DFT results

compound; space group; case; method; remark; result
MgZnSSe(112̄0) slab; #156; 8.1 Å thick film; HSE06@PBE; -; ionization potential 6.9 eV
CeMg2Si2-type BaPd₂As₂; -; -; LAK; -; density of states within about 0.4 eV of the Fermi level 0.434 states/eV per atom
Ga₃PAsSb; #156; tellurium at the antimony position, 1 in every 4 substituted; WC; -; theoretical gap between filled and empty levels 0.000 eV
La₂ReO₅; #85; neutral lithium at an interstitial site, 32-atom simulation cell; PBEsol; doubtful; "net spin moment of the cell 0.001 μB; largest spin moment on one atom 0.001 μB"